[r2SCAN ΔSCF on r2SCAN+rVV10 geometries] clean wurtzite ZnO(10-10), surface O atom (bonded to 3 Zn, and to Si of the adsorbate; 0.2 Å above the adsorbate-free surface's top heavy atom) beside the adsorbed product of the step SiH2(NEt2)2 → SiH2(NEt2)* + NEt2*, adsorbed at a surface density of 0.75 × 10¹⁴ per cm² (remark: its lab check passed, but had no case like this; the product may have lower forms): O 1s core ionization energy (relative to the vacuum level of the surface with no adsorbate, calibrated using one experimental peak) = 536.84 eV, O 1s BE shift from the substrate signal = 1.37 eV, initial-state term of ΔEB(O 1s) relative to the substrate line = 0.88 eV, O 1s XPS shift due to final-state effects, measured from the substrate's own peak = 0.49 eV
[TASK on r2SCAN geometries] monoclinic Ga2O3 (β phase, C2/m) with a substitutional V density of 6.3×10²⁰/cm³ (1.67% of the Ga lattice sites), uncharged dopants in a regular array, each next to 6 oxygen atoms, r2SCAN lattice as before doping, SOC ignored (remark: not checked against measurements): calculated average energy of the next-to-lowest majority-spin dopant-induced band in the gap, from the valence band edge = 2.64 eV, calculated bottom of the second-lowest majority-spin impurity band in the gap above the valence band edge = 2.64 eV, calculated upper edge of the second-lowest majority-channel impurity band within the gap, above the valence-band edge = 2.65 eV, electron occupancy of the next-to-lowest majority-spin impurity band in the gap = 100 %, percentage of the second-lowest majority-spin gap impurity band residing on the V atom = 86 %, fraction of the second-lowest majority-spin in-gap impurity band localized on the neighbors of V = 9 %
[harmonic transition-state theory on optB88-vdW//rev-vdW-DF2] elementary step Si3H8* → SiH3SiH2* + SiH3* over Si/Ti-terminated C54-TiSi2(131) with lattice axes ordered a < b < c (remark: the same calculation in rev-vdW-DF2 missed its lab check on barriers; an adsorbate has partly split; it probably has a faster way to split; only an estimate, as no saddle converged): 300 °C reverse rate constant per site at unit coverages, log10(k/s⁻¹) = 0.1
[HSE06] C (Fd-3m), Mo on C's site, charge 0, spin 1, about Td symmetry, nucleus: Mo with 12 C at 1.86 to 2.59 Å, part of the defect and with the most spin (remark: not checked against measurements): molybdenum-95 NQCC = 0.00 MHz
[harmonic transition-state theory on optB88-vdW//rev-vdW-DF2] the reaction CH3CH(CH3)O* → CH3CHCH3* + O* on Si/Ti-terminated Ti5Si3(0001) (remark: the same calculation in rev-vdW-DF2 missed its lab check on barriers; the program warned about an electronic state): log10 of the forward rate coefficient in s⁻¹ at 200 °C = 7.8, log10 of the forward rate coefficient in s⁻¹ at 300 °C = 8.9, log10 of the forward rate coefficient in s⁻¹ at 400 °C = 9.7
[HSE06] 2H-AlN, H interstitial next to a Zn substitutional on Al, charge +1, spin 1/2, about Cs symmetry, nucleus: N with 3 Al at 1.86 to 1.90 Å and 1 Zn at 1.89 Å, 3.35 Å from the atom with the most spin, mean of 2 alike: isotropic part of the nitrogen-14 hyperfine tensor = 2.69 MHz, dipolar hyperfine coupling T of ¹⁴N (A∥ = A_iso + 2T) = 5.86 MHz, ¹⁴N nuclear quadrupole coupling constant = 1.48 MHz, quadrupolar asymmetry parameter ηQ = 0.17, Voronoi spin population of the atom = 0.111 electrons, l = 0 projected spin population in the atom's PAW sphere = 0.003 electrons
[PBEsol on HSE06 geometries] coherent epitaxial film of Al0.25Ga0.75N on the (0001) surface of GaN, N vacancy (charge 0; spin moment 1 μB; 1.0 Å into the Al0.25Ga0.75N from the interface at the Ga face (0001) of GaN; nearest its centre are Ga at 1.9 Å, Ga at 1.9 Å and Ga at 1.9 Å) in a stack (remark: atoms' shifts narrowly missed their lab check; one small model of the interface; the alloy is an ordered stand-in): defect-induced Ga 2p BE shift without final-state effects (mean of 4 atoms 1.9 Å from the defect center) = 0.35 eV, defect-induced N 1s BE shift without final-state effects (mean of 5 atoms 3.1 Å from the defect center) = 0.14 eV, defect-induced initial-state Al 2p CLS of a single atom at 3.2 Å from the centre of the defect = -0.01 eV, defect-induced N 1s BE shift without final-state effects (mean of 6 atoms 3.2 Å from the defect center) = 0.01 eV, defect-induced initial-state N 1s CLS of a single atom at 3.3 Å from the centre of the defect = -0.05 eV
[LAK on r2SCAN geometries] indium gallium oxide (amorphous, 1 In per 5 Ga), O atom (of a hydroxyl; neighbours Ga at 1.89 Å (which has 4 O), Ga at 1.90 Å (4 O); H at 1.018 Å; 1.02 Å from the defect) at interstitial H (charge +1; as a hydroxyl; nearest metals Ga at 2.3 Å, Ga at 2.5 Å, Ga at 2.6 Å, Ga at 3.0 Å and Ga at 3.2 Å) (remark: such values missed their lab check; a learned potential made the glass): electric quadrupole coupling constant C_Q of the O-17 nucleus = 6.20 MHz, ηQ = 0.40
[HSE06 on r2SCAN geometries] amorphous InGaZnO4 (a-InGaZnO4), Ga atom (bonded to 4 O; 3.19 Å from the defect) at an O vacancy (charge +2; the missing O was bonded to 1 In, 1 Ga and 2 Zn; nearest metals Zn at 1.9 Å, Ga at 2.0 Å, Zn at 2.4 Å, In at 2.5 Å and Ga at 3.2 Å) (remark: such values missed their lab check; a learned potential made the glass): C_Q(⁷¹Ga) = 10.8 MHz
[LAK on r2SCAN geometries] amorphous Ga-Zn oxide (Ga:Zn = 1:5), O atom (bonded to 4 Zn; 3.42 Å from the defect) at an O vacancy holding two H (charge 0; as two H on metals; the missing O was bonded to 1 Ga and 3 Zn; nearest metals Zn at 1.6 Å, Ga at 2.0 Å, Zn at 2.2 Å, Zn at 2.3 Å and Ga at 3.3 Å) (remark: such values missed their lab check; a learned potential made the glass): electric quadrupole coupling constant C_Q of the O-17 nucleus = 1.65 MHz
[r²SCAN] GaSb (F-43m, no. 216), under uniaxial tension along [110], all other stress components relaxed: interatomic distance of the most elongated Ga-Sb neighbor pair at 0% strain in tension = 2.657 angstrom, interatomic distance of the most elongated Ga-Sb neighbor pair at 1% strain in tension = 2.666 angstrom, interatomic distance of the most elongated Ga-Sb neighbor pair at 2.5% strain in tension = 2.680 angstrom, interatomic distance of the most elongated Ga-Sb neighbor pair at 5% strain in tension = 2.706 angstrom, interatomic distance of the most elongated Ga-Sb neighbor pair at 7.5% strain in tension = 2.733 angstrom, interatomic distance of the most elongated Ga-Sb neighbor pair at 10% strain in tension = 2.761 angstrom
[r2SCAN+rVV10] unsupported 8-cation-layer HfO2 (210) slab cleaved from the antipolar Pbca phase, indices for (a, b, c) = (10.0, 5.2, 5.0) Å, 3 H2O(ads) per 73 Å² on each side (remark: not checked against measurements): ⟨M–O⟩ bond length of 3-coordinated surface O atoms = 2.09 angstrom, mean net Bader charge of surface O coordinated to 3 metal atoms = -1.31 e, average bond length of surface OH bonded to 1 metal atom = 1.98 angstrom, mean Bader charge qB of surface OH ligands bound to 1 metal centre = -0.67 e, avg. M–OH bond length (surface OH, bound to 2 cations) = 2.17 angstrom, average Bader charge per surface OH group with 2 cation neighbors = -0.69 e
[ωB97M-V/SMD//B3LYP-D4 with 12 explicit outer waters] [SbOF3(OH)2]²⁻ in aqueous solution, singlet with an octahedral ligand arrangement (remark: a structure keeps a stray imaginary mode): total IAO charge on the outer water molecules = -0.45 e
[DD-PBE0 on HSE06 geometries] rutile SnO2, Zn substitutional on Sn, charge 0, spin 1, about C2v symmetry, nucleus: Zn with 4 O at 1.98 to 2.08 Å, part of the defect, 2.32 Å from the atom with the most spin (remark: a lower, rearranged state exists; the isotropic part lacks core polarization): isotropic part of the zinc-67 hyperfine coupling = -3.96 MHz, ⁶⁷Zn anisotropic hyperfine constant b (A∥ = a + 2b) = 0.12 MHz
[TASK on r2SCAN geometries] β-Ga2O3 (C2/m) with Ta on 8.33% of the Ga sites (3.2×10²¹ cm⁻³), periodic array of neutral dopants, site beside 6 O, at the undoped r2SCAN lattice, site symmetry m, no spin-orbit coupling (remark: the same calculation in HSE06 missed its lab check; dopant states pin the Fermi level, so the carrier count is an estimate): optical mass for E ∥ a in the rigid-band model of the undoped crystal at matched electron density = 0.488 m0, m*_opt along b (rigid-band model of the undoped host at the same electron density) = 0.459 m0, electron optical effective mass perpendicular to both a and b from the rigid bands of the pristine host at equal carrier density = 0.455 m0
[ωB97X-D3(BJ)] homogeneous gas-phase protolytic reaction between SiH3N(CH3)2 and CH3SH producing SiH3SCH3 and HN(CH3)2: length of the reacting Si–N bond in the first reactant = 1.72 angstrom, Mayer bond order in reactant 1 of the Si–N bond involved in the reaction = 1.11, Si Hirshfeld charge (first reactant) = 0.34 e, internuclear distance of the reacting H–S bond in the second reactant = 1.34 angstrom, Mayer bond order (MBO) of the reactive H–S bond in the second reactant = 0.98
[HSE06-D3(BJ)//r2SCAN+rVV10] α-cristobalite SiO2(101) at a hydroxyl coverage of 4.9 nm⁻² (one OH per silanol Si), reaction O-H* + WCl6 → O-WCl5* + HCl (first ligand exchange), 1.63 nm² surface cell (remark: not checked against measurements): pre-reaction adsorption energy (negative = energetically favorable) = -0.66 eV, ΔE from infinitely separated reactants to infinitely separated products = -0.83 eV, ΔE_rxn from separated reactants to products still adsorbed on the surface = -1.05 eV, desorption energy of the gas-phase product = 0.22 eV
[RPBE at r2SCAN's lattice] zinc-blende ZnS, H interstitial next to the H interstitial, charge 0, D2d symmetry, local vibrational mode: the highest of 4, mainly a stretch of H-H: vibrational wavenumber in the harmonic approximation using a cell with 64 sites and a single k point = 4194 cm^-1
[rev-vdW-DF2] reaction ZrCpCl3* + Si* → ZrCpCl2* + SiCl* on Si-terminated ZrSi2(021) (axes c < a < b) (remark: this method missed its lab check): reaction barrier referenced to the separately adsorbed reactants = 0.54 eV
[r²SCAN] amorphous In-Ga-Zn-O (In:Ga:Zn = 1:4:1), O atom (bonded to 3 Ga; 2.88 Å from the defect) at an O vacancy (charge +2; the missing O was bonded to 1 In and 2 Ga; nearest metals Ga at 2.6 Å, In at 2.6 Å, Ga at 2.8 Å, Ga at 3.0 Å and Ga at 3.2 Å) (remark: such values missed their lab check; a learned potential made the glass): electric quadrupole coupling constant C_Q of the O-17 nucleus = 4.94 MHz, ηQ = 0.13
[r2SCAN + one-dimensional multiphonon theory with HSE06 coupling] CuAu-I ordered InGaAs2 (P-4m2), Pd on Ga's site, net spin 1 μB at charge 0 and 0 μB at charge -1 (remark: one charge would lose its carrier to a band; other routes probably dominate; such values missed their lab check badly, and real capture can be far faster): direct NMP electron capture cross section, 300 K, charge state 0 = 1.2e-21 cm²
[r2SCAN+rVV10 with HSE06 band edges] AlGaSb2 (P-4m2, no. 115), As substitutional on Al, alloy with an ordered atomic arrangement: minimum stable charge state = 0.00 e
[HSE06] Al7BN8 (Cm, no. 8), Ba substitutional on Al, ordered compound, not a random alloy, Wyckoff site 4b, 4 × N at d_avg = 1.90 Å (remark: a lower state may be missing; the host's gap may be too narrow; not checked against measurements): acceptor level (−/0) above Ev = 1.47 eV, acceptor level (−/0) below Ec = 3.57 eV
[HSE06] Zr-site Al near the a-ZrO2/a-Al2O3 interface, site in the amorphous ZrO2 film, 1.3 Å off interface 1, CN = 7 (O) (remark: one site in one model; involves a charge at which the stack's own anions bond to each other; not converged with the cell's size; this method missed its lab check; includes rebonding): unrelaxed trap level (+2 → +1, initial-state geometry) above the valence band top of amorphous ZrO2 = 2.89 eV, reorganization energy in the final charge state, q = +2 → +1 = 1.79 eV, mass-weighted distortion ΔQ (+2/+1) = 13.7 amu^½ Å
[rev-vdW-DF2] *N2H4 → *NH2NH + *H on Ru(10-15) predosed with oxygen to 8.9 atoms nm⁻², 1.35 nm² surface supercell (remark: this method missed its lab check on clean surfaces' barriers; the layer rearranges into a higher form than its reference, and a lower one may exist; the search may have missed a lower arrangement of the layer; any barrier to entering the layer is left out): apparent activation energy relative to the gas-phase reactant = -0.83 eV
[ωB97M-V/SMD//B3LYP-D4] first TS of the aqueous TaO(OH)2-OTaO(OH)2 + H3PO4 reaction (Ta-O bond breaking, cluster model of Ta2O5), 3 further explicit waters, etchant at 1 mol/L, a path on which the metal first binds the new group; at this point: Ta-O forms: Wiberg bond index (WBI) for the incipient Ta–O bond = 0.07
[transition-state theory with Eckart tunneling on r2SCAN-D4//ωB97X-D3(BJ)] protolysis reaction InF3(g) + CH3C(O)OH(g) → In(CH3C(O)O)F2(g) + HF(g) (remark: the same calculation in ωB97M-V missed its lab check on rates; in ωB97M-V at 300 °C it's limited by collisions, so only an upper bound; overstated, as the saddle lies below the reactants): log10 of the high-pressure-limit rate constant (cm³ molecule⁻¹ s⁻¹) at 100 °C = -9.5, log10 of the high-pressure-limit rate constant (cm³ molecule⁻¹ s⁻¹) at 200 °C = -9.4, log10 of the high-pressure-limit rate constant (cm³ molecule⁻¹ s⁻¹) at 300 °C = -9.4, log10 of the high-pressure-limit rate constant (cm³ molecule⁻¹ s⁻¹) at 400 °C = -9.4
[r2SCAN-D4//ωB97X-D3(BJ)] IrH(PF3)3 + CH3CH2I → IrH(C2H5)I(PF3)3 (gas phase, oxidative addition) (remark: the same calculation in ωB97M-V missed its lab check on transition metals' reaction enthalpies): enthalpy change from reactants to products at 298 K = -137.3 kJ/mol
[HSE06 on r2SCAN geometries] amorphous In-Ga oxide (In:Ga = 2:1), O atom (bonded to 4 In; 3.95 Å from the defect) at an O vacancy (charge 0; the missing O was bonded to 2 In and 1 Ga; nearest metals Ga at 1.7 Å, In at 1.9 Å, In at 2.4 Å, In at 3.0 Å and Ga at 3.1 Å) (remark: such values missed their lab check; a learned potential made the glass): electric quadrupole coupling constant C_Q of the O-17 nucleus = -2.49 MHz
[G0W0@ωB97X-D3(BJ)//ωB97X-D3(BJ)] gaseous TiClI, name: chloroiodotitanium (remark: not checked against measurements): IE of occupied level 7, numbered from the top with degenerate levels merged = 12.9 eV, IE of occupied level 8, numbered from the top with degenerate levels merged = 13.1 eV, IE of occupied level 9, numbered from the top with degenerate levels merged = 20.7 eV, IE of occupied level 10, numbered from the top with degenerate levels merged = 24.2 eV
[HSE06-D3(BJ)//r2SCAN+rVV10] amorphous Si2N2O terminated with 1.7 NH2, 3.4 OH and 3.4 NH groups per nm², etch step (*NH)2(*O)Si(OH) + HF(g) + HF(g) → (*NH)2(*O)SiF + HF(g) + H2O(g) (HF replacing OH, with a second HF as the proton's relay), cleavage of the 1.62 Å bond of the Si initially coordinated by O at 1.62 and 1.66 Å and N at 1.70 and 1.73 Å, cell area 1.18 nm² (remark: not checked against measurements; its edge-sharing tetrahedra may be unusually reactive; one patch of a glass that a learned potential made; one site of one small amorphous model; the surface is metastable, as it has a lower form): relative energy of the separated products (separated reactants = 0) = -0.24 eV, E(adsorbed products) − E(separated reactants) = -1.01 eV, total desorption energy of the two gaseous products = 0.77 eV
[r²SCAN] Zn2SnO4 (P4122) with 12.5% of the Zn sites occupied by In (3.1×10²¹ cm⁻³), ordered array of neutral impurities, 4 nearest-neighbor O, pure host's r2SCAN lattice, local symmetry 2, spin-orbit coupling neglected (remark: the same calculation in HSE06 missed its lab check; another form is close in energy, and other methods may prefer it): calculated ΔEg on doping (host-like band edges) = -0.287 eV